{"compound": "GaBiTeO6", "space_group": "P312", "system": "(11-20) surface, 10.4 Å film", "method": "r2SCAN meta-GGA", "surface energy γ [J m⁻²]": 1.15}
{"compound": "Tl3Na2Br5", "system": "slab cut parallel to the (100) plane, about 13 Å thick (on the ordered crystal's own axes), with Ag for the outermost Tl", "method": "DFT (PBEsol)", "CBM depth below vacuum [eV]": 3.94}
{"compound": "WMo", "space_group": "R3", "system": "neutral W vacancy (14-fold site), 32-atom cell", "method": "r2SCAN meta-GGA", "density of states within about 0.4 eV of the Fermi energy [states/eV per atom]": 0.565}
{"compound": "FeV3Nb2", "space_group": "R-3m", "system": "point defect Mo(Fe), 1 in 4", "method": "r2SCAN meta-GGA", "density of states within about 0.4 eV of the Fermi energy [states/eV per atom]": 0.807}
{"compound": "LaRhSb2", "space_group": "C2/m", "system": "Pd substituting for Rh, 1 in 8", "method": "SevenNet-l3i5 (machine-learned potential)", "energy of substitution [eV]": 0.02}
{"compound": "MoTa7", "space_group": "P2/m", "system": "neutral point defect Ta(Mo), 32-atom cell", "method": "r2SCAN meta-GGA", "density of states within about 0.4 eV of the Fermi energy [states/eV per atom]": 1.173}
{"compound": "Be7MgC4", "space_group": "P-43m", "method": "PET-MAD-S 1.6 (machine-learned potential)", "volume [Å³ per atom]": 7.5}
{"compound": "Ta5Ti", "space_group": "P2_1/m", "system": "(100) surface, 10.7 Å film", "method": "DFT (PBEsol)", "surface energy γ [J m⁻²]": 2.90}
{"compound": "Zn2Mg2CdO5", "space_group": "C2", "method": "DFT (PBEsol)", "strong-absorption onset (α = 10 μm⁻¹) [eV]": 2.760, "reflectance at 589 nm [%]": 13.49, "n at 589 nm": 2.101, "imaginary part of the refractive index at 589 nm": 0.313, "n at 193 nm": 2.044, "imaginary part of the refractive index at 193 nm": 0.607}
{"compound": "Pt3LaSb", "space_group": "I4mm", "system": "(100) surface, 10.4 Å film", "method": "HSE06 hybrid DFT", "remark": "doubtful: it includes the strain energy of another functional's geometry", "surface energy γ [J m⁻²]": 1.04}
{"compound": "Sn2CaO3", "space_group": "Pnma", "system": "2D sheet, 2 layers", "method": "HSE06+D3", "average nearest-neighbor distance [Å]": 2.115, "thickness excluding van der Waals radii [Å]": 11.11, "mean interlayer distance [Å]": 7.041}
{"compound": "Ni2PtPdCs4H12", "space_group": "C2/m", "method": "PET-OMat-S (machine-learned potential)", "volume [Å³ per atom]": 17.3}
{"compound": "MoW3Nb", "space_group": "Fmm2", "method": "MACE-MPA-0 (machine-learned potential)", "G_VRH [GPa]": 123.2, "Hill Young's modulus EH [GPa]": 327.6, "Poisson's ratio (Hill)": 0.330, "polycrystalline longitudinal sound velocity [km s⁻¹]": 5.685, "transverse sound velocity vt of the polycrystalline aggregate [km s⁻¹]": 2.865, "elastic-constant Debye temperature TD [K]": 376.6}
{"compound": "ScLuS2Br2", "system": "2D sheet", "method": "BEEF-vdW", "remark": "doubtful", "E_vac − E_VBM [eV]": 7.07}
{"compound": "TbHg", "space_group": "Pm-3m", "method": "DFT (PBEsol)", "unit-cell parameter a [Å]": 3.689, "density [g/cc]": 11.89, "average nearest-neighbor distance [Å]": 3.195, "min. internuclear distance [Å]": 3.195, "experiment": "a = 3.69 Å (CsCl type)"}
{"compound": "Cu3AgRu2", "space_group": "Amm2", "method": "SevenNet-0 (machine-learned potential)", "lowest q = 0 optical phonon frequency ν_opt (minus sign if imaginary) [cm^-1]": 11.36}
{"compound": "Zn3AuNiRhZr3", "space_group": "P3", "system": "neutral point defect Au(Zr), 27-atom cell", "method": "OFR2", "density of states within about 0.4 eV of the Fermi energy [states/eV per atom]": 0.624}
{"compound": "TaNiO4", "space_group": "I4_1md", "method": "PBEsol+U", "net magnetization [Bohr magnetons per atom]": 0.17}
{"compound": "GaBa", "space_group": "I4/mmm", "system": "(100) surface, 11.0 Å film", "method": "r2SCAN meta-GGA", "calculated energy band gap [eV]": 0.00}
{"compound": "PtIrTi", "space_group": "P6_3/mmc", "system": "(11-20) surface, 8.7 Å film", "method": "HSE03+SOC", "work function [eV]": 4.93}
{"compound": "IrCo5", "space_group": "P-62m", "system": "(10-10) surface, 3.8 Å film", "method": "r2SCAN meta-GGA", "net magnetization [Bohr magnetons per atom]": 1.86}
{"compound": "Zr2Hf6Ti", "space_group": "Amm2", "method": "BLYP", "remark": "doubtful: it includes the strain energy of another functional's geometry", "ΔH_mix relative to TiZr8 (P6/mmm) and TiHf8 (P6/mmm) [meV/atom]": -10.36}
{"compound": "WVAsP", "space_group": "Pmn2_1", "system": "(100) surface, 9.8 Å film", "method": "r2SCAN+SOC", "work function [eV]": 4.54}
{"compound": "Ni2CoTi2Si4", "space_group": "P3m1", "system": "(11-20) surface, 5.8 Å film", "method": "r2SCAN+rVV10", "density of states within about 0.2 eV of the Fermi energy [states/eV per atom]": 0.547}